Simulation summary

Formula & Space group & Case & Functional & Remark & Result \\
\hline
Ca2RhN2 & I4/mmm, no. 139 & - & r²SCAN-L & - & N(E) within ~0.2 eV of E_F 0.724 states/eV per atom \\
scandium digermanide & Cmcm, no. 63 & +2% (001) biaxial strain & r²SCAN+D3(BJ) & - & N(E) within ~0.2 eV of E_F 0.396 states/eV per atom; ΔE vs. the undeformed cell 7.104 meV/atom; ⟨σ_∥⟩ (tension positive) 3.041 GPa \\
Ti3Co4Zn & R-3m & - & BEEF-vdW & - & N(E) within ~0.2 eV of E_F 0.505 states/eV per atom; spin polarisation in the vicinity of the Fermi level 71.25 %; maximum local spin moment 0.797 μ_B \\
BaIn2AgZn & I4mm, no. 107 & - & DFT-r2SCAN & - & N(E) within ~0.2 eV of E_F 0.495 states/eV per atom \\
LuZrZn6 & P-6m2, no. 187 & - & OFR2 & - & N(E) within ~0.2 eV of E_F 0.408 states/eV per atom \\
CsCl-type RhIn & - & -3% (001) biaxial strain & DFT-HSE06 & - & N(E) within ~0.2 eV of E_F 0.241 states/eV per atom; average Fermi velocity 9.063 10⁵ m/s; ⟨σ_∥⟩ (tension positive) -1.444 GPa \\
TaAlB & Cmcm, no. 63 & - & DFT-r2SCAN & - & N(E) within ~0.2 eV of E_F 0.310 states/eV per atom; free-carrier plasma energy averaged over all directions 5.157 eV; directionally averaged resistivity–mean free path product 12.34 10⁻¹⁶ Ω m² \\
BaIrSnO6 & P312, no. 149 & - & DFT-PBEsol & not the ground state & N(E) within ~0.2 eV of E_F 0.432 states/eV per atom; spin polarisation in the vicinity of the Fermi level 45.76 %; G_Hill 33.83 GPa; VRH Young's modulus 89.98 GPa; c11 176.9 GPa; c12 99.82 GPa \\
WTa2Al & P42/mmc & - & r²SCAN+SOC & - & N(E) within ~0.2 eV of E_F 1.087 states/eV per atom \\
CdPtSn2O6 & Cmmm & -0.75% uniaxial strain along [001] & DFT-PBEsol & - & N(E) within ~0.2 eV of E_F 0.074 states/eV per atom; ΔE vs. the undeformed cell 0.488 meV/atom; uniaxial stress σ (positive in tension) -1.620 GPa \\
Sc2InN & R-3m, no. 166 & - & DFT-HSE06 & - & N(E) within ~0.2 eV of E_F 0.400 states/eV per atom; average Fermi velocity 5.804 10⁵ m/s; G_Hill 77.15 GPa; VRH Young's modulus 187.6 GPa; c11 226.6 GPa; c12 62.54 GPa \\
LaAu3B & Pm-3m & - & MGGAC & - & N(E) within ~0.2 eV of E_F 0.461 states/eV per atom \\
VAg & Pmma, no. 51 & - & optPBE-vdW & - & N(E) within ~0.2 eV of E_F 1.043 states/eV per atom; average Fermi velocity 2.627 10⁵ m/s \\
MnFe3 & Pm-3m & - & LDA+SOC & doubtful & N(E) within ~0.2 eV of E_F 1.089 states/eV per atom; maximum local spin moment 3.006 μ_B; maximum on-site orbital magnetic moment (absolute value) 0.062 μ_B \\
1T-palladium diselenide & - & under 10 GPa & DFT-HSE06 & - & N(E) within ~0.2 eV of E_F 0.309 states/eV per atom; average Fermi velocity 6.072 10⁵ m/s \\
molybdenum mononitride & P6_3/mmc, no. 194 & -2.4% (10-10) biaxial strain & DFT-PBEsol & - & N(E) within ~0.2 eV of E_F 0.371 states/eV per atom; ΔE vs. the undeformed cell 29.56 meV/atom; ⟨σ_∥⟩ (tension positive) -20.48 GPa \\